First-principles data

- Mg$_2$Cu$_3$SbO$_6$ (R-3c, #167), ε$_{biax}$ = -0.8% in the (10-10) plane: PBEsol energy relative to the unstrained cell 1.943 meV/atom, mean in-plane stress, positive in tension -2.711 GPa
- NiCo$_3$Si$_8$ (Cmmm, #65), ε$_{biax}$ = -1.6% in the (001) plane: PET-OMAD-S (machine-learned potential) energy relative to the unstrained cell 6.622 meV/atom, mean in-plane stress, positive in tension -5.480 GPa